Calculated properties

Q: What does r²SCAN+rVV10 with HSE06 band edges give for a film of Au (100) on ZnGa₂O₄ (100) (remark: this method failed a lab check: a barrier's change between two metals on one substrate)?
A: The electron injection barrier is 0.419 eV and the hole injection barrier is 4.00 eV.

Q: What does r²SCAN+rVV10 with HSE06 band edges give for a film of V₂GaC (0001) on HgCdTe₂ (100) [zincblende (110)] (remark: this method failed a lab check: a barrier's change between two metals on one substrate)?
A: The electron injection barrier is -0.543 eV and the hole injection barrier is 0.975 eV.

Q: What does r²SCAN+rVV10 with HSE06 band edges give for a film of CoGe (100) on GaSe (0001) (P6₃/mmc) (remark: this method failed a lab check: a barrier's change between two metals on one substrate)?
A: The electron injection barrier is 0.661 eV and the hole injection barrier is 1.13 eV.

Task: estimate the r²SCAN+rVV10 with HSE06 band edges result for a film of TaSb₂ (001) on BaB₂Se₆ (001) (remark: this method failed a lab check: a barrier's change between two metals on one substrate).
Answer: electron injection barrier 0.880 eV and hole injection barrier 1.71 eV

Q: What does r²SCAN+rVV10 with HSE06 band edges give for a film of Ag (111) on ZnTiO₃ (0001) (remark: this method failed a lab check: a barrier's change between two metals on one substrate)?
A: The electron injection barrier is 1.77 eV and the hole injection barrier is 2.99 eV.

Q: What does r²SCAN+rVV10 with HSE06 band edges give for a film of SrAg₅ (0001) on BAs (111)B (remark: this method failed a lab check: a barrier's change between two metals on one substrate)?
A: The electron injection barrier is 1.35 eV and the hole injection barrier is 0.408 eV.

Q: What does r²SCAN+rVV10 with HSE06 band edges give for a film of Au (100) on AgInTe₂ (001) (remark: this method failed a lab check: a barrier's change between two metals on one substrate)?
A: The electron injection barrier is 0.511 eV and the hole injection barrier is 0.286 eV.

Q: What does r²SCAN+rVV10 with HSE06 band edges give for a film of V₂C (110) on cubic C (110) (remark: this method failed a lab check: a barrier's change between two metals on one substrate)?
A: The electron injection barrier is 3.99 eV and the hole injection barrier is 1.31 eV.